We ran r2SCAN+rVV10 on dimerized Si0.5Ge0.5(100) (2×1) with one Cl at each end of every dimer, after O adsorption at an areal density of 13.1 atoms per nm² (1.23 nm² cell) (remark: a rebuilt layer, which a real surface needn't reach; one random arrangement of the alloy) and found that its mean Bader charge before the modification (surface Si bonded to 3 O of the added atoms) is 0.66 e, its mean Bader charge after the modification (surface Si bonded to 3 O of the added atoms) is 3.12 e, its mean length of the intact back bonds to Ge before the modification (surface Si bonded to 3 O of the added atoms) is 2.405 Å and its mean length of the intact back bonds to Ge after the modification (surface Si bonded to 3 O of the added atoms) is 2.358 Å.

When a δ-Ni2Si(100) slab with one atom of its terminating Ni plane replaced by P (axes b < a < c) is calculated with rev-vdW-DF2 (remark: this method missed its lab check on pure metals; the clean slab may be magnetic; metastable, as the impurity lies lower away from the site), the substitution energy (P taken from gaseous PH3 minus 3/2 H2, Ni returned to ferromagnetic solid Ni) is -0.44 eV.

When Si–O bond cleavage in SiF3-OB(OH)2 (a borosilicate glass cluster model) by H3PO4 in aqueous solution (3 further explicit waters, etchant at 1 mol/L, associative path) is calculated with ωB97M-V/C-PCM//B3LYP-D4 (remark: this method missed its lab check; in ωB97M-V/SMD it lies below a neighboring minimum, so is no barrier from that side), the Gibbs energy of the first transition state relative to the separated reactants (Si-O forms, 25 °C) is 24.0 kJ/mol, the Gibbs energy of the third transition state relative to the separated reactants (H transfer, 25 °C) is 10.7 kJ/mol, the Gibbs energy of the fourth transition state relative to the separated reactants (H transfer, 25 °C) is 27.2 kJ/mol and the Gibbs energy of the fifth transition state relative to the separated reactants (Si-O breaks and H transfer, 25 °C) is 24.4 kJ/mol.

When an O atom (bonded to 2 In and 1 Ga; to 3 In and 1 Ga without the defect; 1.61 Å from the defect) at interstitial H (charge -1; as a hydroxyl; nearest metals Ga at 2.6 Å, In at 2.6 Å, In at 2.6 Å, In at 2.7 Å and In at 3.2 Å) in amorphous In-Ga mixed oxide with a molar In-to-Ga ratio of 1:1 is calculated with LAK on r2SCAN geometries (remark: such values missed their lab check; a learned potential made the glass; it may ionize in a larger cell; metals trap two of the electrons, and in HSE06 such forms are almost never as stable as charge +1), the quadrupole coupling C_Q of ¹⁷O is 3.20 MHz.